Formula, System, Method, Mean Cu-C bond length [Å], Mean Cu-O bond length [Å], Shortest intermolecular H-H contact [Å], Shortest intermolecular C-H contact [Å], Shortest intermolecular O-H contact [Å], Shortest intermolecular Cu-C contact [Å]
solid Cu2(C9H18N2)2(OtBu)2 (C9H18N2 has SMILES CC(C)N1[C-]=[N+](C(C)C)CC1), "molecular solid crystallizing in P21/c, primitive cell containing 2 formula units", rev-vdW-DF2, 1.841, 1.977, 2.18, 2.86, 2.65, 4.13